DFT results

formula	symmetry	case	measured	method	remark	result
ScNi4Al	Cmmm	-	-	WC	-	electronic DOS in a window of about ±0.4 eV centered on the Fermi energy 0.692 states/eV per atom
9R-BaRuO3	R-3m	-3.6% uniaxial strain along [11-20]	-	DFT (r2SCAN)	doubtful: the average over energy may be far from the value at the Fermi level itself, and can even change the other way	electronic DOS in a window of about ±0.4 eV centered on the Fermi energy 0.575 states/eV per atom
InP	P63/mmc	-	-	WC	-	electronic DOS in a window of about ±0.4 eV centered on the Fermi energy 0.377 states/eV per atom
WMo$_{2}$TaN$_{2}$	No. 99	-	-	DFT (r2SCAN)	-	electronic DOS in a window of about ±0.4 eV centered on the Fermi energy 0.334 states/eV per atom; maximum phonon frequency at Γ (simulation cell) 605.7 cm⁻¹
ordered W$_{0.75}$Mo$_{0.25}$Si$_{2}$	No. 123	-	-	AM05	-	electronic DOS in a window of about ±0.4 eV centered on the Fermi energy 0.112 states/eV per atom
RbF$_{2}$	No. 139	-	-	vdW-DF3-opt2	doubtful: the average over energy may be far from the value at the Fermi level itself, and can even change the other way	electronic DOS in a window of about ±0.4 eV centered on the Fermi energy 0.863 states/eV per atom
Sc3Zr3Ru3CuPt2	Imm2	-	-	DFT-LDA	-	electronic DOS in a window of about ±0.4 eV centered on the Fermi energy 0.613 states/eV per atom
GaIn$_{2}$Ru$_{6}$Nb$_{3}$	No. 71	-	-	DFT-LDA	-	electronic DOS in a window of about ±0.4 eV centered on the Fermi energy 0.233 states/eV per atom
AlLu$_{3}$O	No. 221	-	-	DFT (r2SCAN)	-	electronic DOS in a window of about ±0.4 eV centered on the Fermi energy 0.611 states/eV per atom; maximum phonon frequency at Γ (simulation cell) 428.5 cm⁻¹
Ti$_{2}$WC$_{2}$Si	No. 194	-	-	DFT (r2SCAN)	-	electronic DOS in a window of about ±0.4 eV centered on the Fermi energy 0.457 states/eV per atom
Al$_{3}$PdFe$_{2}$	No. 164	-	-	r²SCAN+SOC	-	electronic DOS in a window of about ±0.4 eV centered on the Fermi energy 0.488 states/eV per atom; FeAl–PdAl mixing energy (Pm-3m endmembers as reference) -10.10 meV atom⁻¹
Rh$_{2}$RuCuTa$_{8}$	No. 139	-	-	r²SCAN+SOC	-	electronic DOS in a window of about ±0.4 eV centered on the Fermi energy 0.844 states/eV per atom
Al$_{8}$CuTiW$_{2}$	No. 149	-	-	DFT (PBEsol)	-	electronic DOS in a window of about ±0.4 eV centered on the Fermi energy 0.561 states/eV per atom; arithmetic mean of the Voigt and Reuss shear moduli 60.89 GPa; E$_{VRH}$ 159.1 GPa; single-crystal elastic constant C11 198.3 GPa; single-crystal elastic constant C12 100.3 GPa; single-crystal elastic constant C13 100.8 GPa
ordered WSi$_{0.25}$Ge$_{1.75}$	No. 44	-	-	DFT (PBEsol)	-	electronic DOS in a window of about ±0.4 eV centered on the Fermi energy 0.255 states/eV per atom; arithmetic mean of the Voigt and Reuss shear moduli 152.5 GPa; E$_{VRH}$ 363.4 GPa; maximum phonon frequency at Γ (simulation cell) 345.7 cm⁻¹; WSi$_{2}$–WGe$_{2}$ mixing energy (I4/mmm endmembers as reference) 9.535 meV atom⁻¹; Poisson's ratio ν$_{H}$ in the Hill approximation 0.191
AlRu$_{2}$Ge	No. 123	-	-	DFT (r2SCAN)	-	electronic DOS in a window of about ±0.4 eV centered on the Fermi energy 0.440 states/eV per atom
CuAl2-type Sn$_{2}$Fe	-	-	ordered moment 1.6 μB (tetragonal, for Fe, neutron diffraction)	hybrid DFT (HSE06)	not the ground state	electronic DOS in a window of about ±0.4 eV centered on the Fermi energy 0.370 states/eV per atom; spin polarisation near the Fermi level 0.24 %; maximum local spin moment 2.952 μB